Simulation summary

crystal  case  theory  remark  result
amorphous InGaO_x (In/Ga = 1/1)  O atom (bonded to 2 In and 2 Ga; 3.01 Å from the defect) at an O vacancy holding one H (charge -1; as H on metal; the missing O was bonded to 1 In and 2 Ga; nearest metals Ga at 1.9 Å, Ga at 2.0 Å, In at 2.2 Å, In at 3.1 Å and Ga at 3.2 Å)  r2SCAN meta-GGA  not checked against measurements; a learned potential made the glass; it may ionize in a larger cell; metals trap two of the electrons, and in HSE06 such forms are almost never as stable as charge +1; without the cell's charged background, about 0.2 eV higher per unit of positive charge; with the core hole its sign may differ  ΔE_B(O 1s, initial state) with respect to the pristine-film O average 0.07 eV; initial-state O 1s core-level shift (CLS) from the same atom's binding energy in the pristine structure -0.04 eV
orthorhombic Pbcn HfO2  polar-phase (011) in-plane lattice, ε_∥ = +2%, this phase in its lowest-energy epitaxial orientation  HSE06 on r2SCAN+rVV10 geometries  not checked against measurements  energy of the highest filled state with respect to the polar Pca2_1 film's, with the anions as the alignment reference -0.29 eV; conduction band minimum relative to that of the polar Pca21 film (aligned at the anions) 0.00 eV
reaction C2* → 2 C* on Si-terminated C49-TiSi2(021) (axes a < c < b)  -  RPBE//rev-vdW-DF2  -  forward activation barrier from the adsorbed reactant 1.02 eV
O vacancy in a-In2O3  mean across samples  r2SCAN + transition-state theory  a learned potential made the glass; not checked against measurements  E_a of defect diffusion in charge state +2, 100–400 °C 1.09 eV